| Formula | Space group | Method | Bulk modulus under hydrostatic pressure [GPa] |
|---|---|---|---|
| MgBeS2 | I-42d | r2SCAN, under hydrostatic pressure | 75 |
| RbBaTiTaO6 | R3m | r2SCAN, under hydrostatic pressure | 114 |